DFT results

r2SCAN+rVV10 gives Li3Cu4S4 in P2/m an energy width ΔE of the transparent range above the lowest plasmon resonance of 0.00 eV, a width of the energy window where the principal components of Re ε differ in sign of 0.92 eV, a CIELAB chroma of 5, a CIELAB L* of 54, a CIELAB red–green component of -4 and a yellowness (b*) of -3.
r2SCAN predicts that ZnBr3Cl in C2/c has an ion-clamped dielectric constant of 3.92.
the Bethe-Salpeter equation (on r2SCAN's bands) gives Sr2(O2)(OH)2 in C2/m a BSE binding energy of the lowest singlet exciton of 2.324 eV, a splitting between the lowest singlet and the lowest bright exciton of 1728 meV, a total oscillator strength f_tot of the first bright exciton of 0.22 per nm³, a f_osc (first bright exciton, optimal polarization) of 0.7 per nm³ and an energy of the lowest singlet exciton relative to the lowest triplet of 1096.6 meV.
r2SCAN+rVV10 gives Na2Be3Al2F14 in P2_1/m a formation energy from the elements of -3.57 eV per atom.
r2SCAN+rVV10 predicts that BaSrHfGeO6 in Pmmm has a cell volume per atom of 12.7 Å3/atom.
r2SCAN gives KTa2S4 in Pmm2 a volumetric mass density of 5.59 g/cm³, a crystal binding energy relative to isolated atoms of 5.48 eV per atom and an electronic DOS g(EF) of 0.31 per eV per atom.
r2SCAN gives LiNiZn2 in Fm-3m a cell volume per atom of 12.2 Å3/atom.
LDA gives LuOs3B2 in P6/mmm a TD-DFT optical penetration depth δp at λ = 30.4 nm of 15.1 nm, a TD-DFT optical penetration depth δp at λ = 58.4 nm of 5.9 nm, a reflectance at a wavelength of 30.4 nm from time-dependent density functional theory of 1.83 % and a reflectance at a wavelength of 58.4 nm from time-dependent density functional theory of 25.4 %.